optPBE-vdW run on monoclinic LaIrCu intermetallic in C2/m, neutral Ir vacancy, 36-site supercell finished: DOS near E_F (about ±0.4 eV) = 0.577 states/eV per atom
DFT-HSE06 run on Sc4BBr3Cl2 in P-1, I substituting for Br (site 1 of 2), 1 in 9 finished: DOS near E_F (about ±0.4 eV) = 0.300 states/eV per atom
DFT-HSE06 run on orthorhombic Cu2HgSnSe2Te2 in Fmm2 finished: DOS near E_F (about ±0.4 eV) = 0.046 states/eV per atom
DFT-HSE06 run on PtNi2Cu5 in Pbam finished: DOS near E_F (about ±0.4 eV) = 0.373 states/eV per atom
DFT-PBEsol run on rhombohedral Ag2Al3 intermetallic in R-3m, neutral Xe interstitial, 35-site supercell finished: DOS near E_F (about ±0.4 eV) = 0.285 states/eV per atom
DFT-PBEsol run on LaNiGa in P63/mmc finished: DOS near E_F (about ±0.4 eV) = 0.893 states/eV per atom
DFT-HSE06 run on rhombohedral manganese tin indium sulfide (MnSnIn4S8) in R3m (remark: not the ground state; doubtful: the result may owe much to the strain of another method's geometry) finished: DOS near E_F (about ±0.4 eV) = 0.140 states/eV per atom, spin polarization near E_F = -3.59 %, maximum local spin moment = 3.932 μ_B
DFT-PBEsol run on trigonal calcium copper manganese antimonide (Ca3Cu2Mn2Sb4) in P-3m1, neutral Sb vacancy (3-fold site), 33-site supercell finished: DOS near E_F (about ±0.4 eV) = 0.397 states/eV per atom, cell spin magnetic moment = 0.070 μ_B, maximum local spin moment = 3.776 μ_B, spin polarization near E_F = -0.49 %
rev-vdW-DF2 run on hexagonal Hf3ZrIn3 intermetallic in P6_3/m, neutral native Zr interstitial, 28-site supercell finished: DOS near E_F (about ±0.4 eV) = 0.734 states/eV per atom
DFT-r2SCAN run on cubic francium copper fluoride (Fr2CuF6) in Fm-3m, neutral O interstitial, 36-site supercell (remark: doubtful: the cells may differ in a second way, such as a distortion that only some of them made, so their differences needn't come from the stated change) finished: DOS near E_F (about ±0.4 eV) = 0.267 states/eV per atom
r²SCAN+rVV10+SOC run on Pd3AuSb8 in R-3 finished: DOS near E_F (about ±0.4 eV) = 0.329 states/eV per atom
DFT-HSE06 run on rhombohedral La8As3PS4 in R-3m, Se incorporated on the S sublattice (site 2 of 2), substituted fraction x = 1/8 finished: DOS near E_F (about ±0.4 eV) = 0.315 states/eV per atom
DFT-PBEsol run on tetragonal TiNbV intermetallic in P4/nmm finished: DOS near E_F (about ±0.4 eV) = 1.436 states/eV per atom
DFT-r2SCAN run on Ag6InSn in P-6m2, neutral Sn-on-Ag antisite (site 1 of 2), 24-atom cell (remark: doubtful) finished: DOS near E_F (about ±0.4 eV) = 0.286 states/eV per atom
DFT-PBEsol run on LaRu2SiAs in I4mm finished: DOS near E_F (about ±0.4 eV) = 0.448 states/eV per atom
TASK run on monoclinic Mg2Pd5Au5 intermetallic in C2/m, neutral Au vacancy (next to 2 Au, 4 Mg and 6 Pd), 36-site supercell finished: DOS near E_F (about ±0.4 eV) = 0.330 states/eV per atom